## EtCOOH adsorbed on amorphous Al2O3 with 7.2 OH per nm², intact molecule, surface coverage 0.90 nm^-2
r²SCAN+rVV10 results
remark: one small patch, and a learned potential made the glass; the surface is metastable, as it has a lower form
net Bader charge on the adsorbate: -0.06 e
vacuum level shift on adsorption: -0.56 eV

## monoclinic (P21/c) HfO2 with Sm on 18.8% of the cation sites and compensating vacancies on 4.69% of the O sites, stress-free, one quasi-random Hf26Sm6O61 cell
HSE06 on r²SCAN+rVV10 geometries results
remark: not checked against measurements; the polar phase is strongly distorted
energy relative to the polar Pca21 phase: -18.2 meV per formula unit

## IrCl₃/Si₃H₈ thermal ALD process for IrSi on Si-terminated IrSi(011) (b < a < c), doses: 10 Pa for 2 s then 100 Pa for 10 s, with 5 s purges
a mean-field microkinetic model on rev-vdW-DF2 (worse than guessing on published processes) results
remark: this model missed its lab check; growth from the precursor alone may be false; some by-products' volatility is assumed; saturation is unsure, as dense layers rebuild the surface; unlimited, CVD-like growth from an endless supply of gas, off the film's composition; the amount may depend on the film's assumed reach; growth may be false, as a reactant would probably just condense
net Ir growth per cycle (300 °C): 180 atoms/nm²
net Si growth per cycle (300 °C): 300 atoms/nm²

## hydroxylated monoclinic HfO2(-111), with 2.3 terminal OH and 2.3 bridging OH per nm², N atom (in C6H18HfN3; bonded to 2 C and Hf) of reacted Hf(NMe2)4 (split into C6H18HfN3 (on Hf and O) and C2H7N (with H from the slab, with no bond to the surface)), coverage 0.76 per nm²
PBEsol ΔSCF on r²SCAN+rVV10 geometries results
remark: not checked against measurements; other products may be lower
core-level N 1s binding-energy shift (relative to N bonded to 2 C and Hf in gaseous Hf(NMe2)4): -0.36 eV

## a-InGaZnO₄ at a low density of 5.24 g/cm³, O atom (bonded to 2 In and 1 Zn; 2.90 Å from the defect) at an O vacancy holding one H (charge -1; as H on metal; the missing O was bonded to 2 In and 2 Zn; nearest metals In at 1.7 Å, Zn at 1.8 Å, In at 2.1 Å, Zn at 2.3 Å and Ga at 3.4 Å)
LAK on r²SCAN geometries results
remark: such values missed their lab check; a learned potential made the glass; it may ionize in a larger cell; metals trap two of the electrons, and in HSE06 such forms are almost never as stable as charge +1
quadrupole coupling C_Q of ¹⁷O: 5.32 MHz

## the gas-phase dissociation Ga(O)Me⁺ → GaMe + O⁺
ωB97M-V//ωB97X-D3(BJ) results
remark: not checked against measurements
dissociation energy at 0 K: 8.87 eV

## ruthenium (Ru) (space group P6₃/mmc), freestanding (0001) thin film (t = 1.07 nm), thickness: 5 atomic layers, adsorbate: F (ordered, top side only), coverage: 7.9 atoms/nm²
r2SCAN meta-GGA results
remark: not checked against measurements
adsorption energy per F atom (against ½ F2, negative if bound, without zero-point energy): -3.19 eV

## SiF₄ on the bare (110) surface of rutile SnO₂, intact molecule, surface coverage 0.78 nm^-2
r²SCAN+rVV10 results
remark: at best metastable, as a reacted form is lower in r2SCAN+rVV10
deformation energy of the surface: 0.42 eV
deformation energy of the adsorbate: 2.15 eV
interaction energy of the deformed adsorbate and surface: -3.55 eV
nonlocal dispersion term of the adsorption energy: -0.29 eV
zero-point energy change on adsorption: 0.02 eV
highest harmonic wavenumber of the adsorbate: 986 cm-1

## elementary step AlFI* → AlF* + I* at the Al/Rh-terminated (110) surface of RhAl
harmonic transition-state theory on optB88-vdW//rev-vdW-DF2 results
remark: the same calculation in rev-vdW-DF2 missed its lab check on barriers; a pose with a barely broken bond is lower; DFT didn't follow the whole path
log10 of the forward rate constant in s⁻¹ (200 °C): 11.9
log10 of the forward rate constant in s⁻¹ (300 °C): 11.9
log10 of the forward rate constant in s⁻¹ (400 °C): 12.0

## amorphous SiO2 with 4.1 OH per nm², tricarbonyl(2,3-dimethylbutadiene)ruthenium adsorbed on a full inhibitor layer of acetic acid (bound by AcOH + OH* → C2H3O2* + H2O; 3.4 per nm²), less one molecule per cell,, 1.45 nm² cell
ωB97M-V//r²SCAN+rVV10 results
remark: not checked against measurements; one patch of a glass that a learned potential made; the slab has a lower form
molecular adsorption energy (negative if bound): -0.78 eV

## SiCl₃OCH₃ on Si-terminated TaSi₂(101̄2)
rev-vdW-DF2 results
remark: this method missed its lab check
adsorption energy (negative if bound): -0.52 eV
formation energy (against CH4(g), H2O(g), SiH4(g), HCl(g) and H2(g)): -2.72 eV

## Ni₂Ga₃ (space group P3̄m1), structure optimized with r2SCAN
r²SCAN + spin-orbit coupling results
product ρλ of resistivity and mean free path (constant mean free path, along a): 11.6 ×10⁻¹⁶ Ω m²
product ρλ of resistivity and mean free path (constant mean free path, along c): 18.6 ×10⁻¹⁶ Ω m²
product ρλ of resistivity and mean free path (constant mean free path, from the conductivity's mean over directions): 13.3 ×10⁻¹⁶ Ω m²

## interstitial H atom near the interface of a SiO₂ layer on Si(001), 7.1 Å into the Si from interface 1, bonded to 2 Si at charge +1, bonded to 1 Si at charge -1
HISS results
remark: one site in one model; shallow levels aren't counted; its depth differs with its charge
stable charge with the Fermi level at the VBM of Si: 1 e
stable charge with the Fermi level at the CBM of Si: -1 e

## amorphous Ga2O3, Ga atom (bonded to 4 O at 1.79 to 1.89 Å), defect-free, quenched sample 2
r2SCAN meta-GGA results
remark: such values missed their lab check; a learned potential made the glass; the sign means little, as η is near 1
quadrupole coupling C_Q of ⁷¹Ga: 14.1 MHz
field-gradient asymmetry η: 0.98

## anatase TiO₂:Al,V (1 Al and 1 V at Ti sites, 8-formula-unit cell), most favorable arrangement found, no external stress
DFT (PBEsol) results
remark: the same calculation in r2SCAN+rVV10 missed its lab check; these methods wrongly put other TiO2 phases below rutile
energy relative to the rutile phase: -21.8 meV per formula unit

## CHNH₂* → NH₂* + CH* on Ni/Si-terminated NiSi(111)
RPBE//rev-vdW-DF2 results
remark: not checked against measurements
reaction energy (each species adsorbed separately): -0.59 eV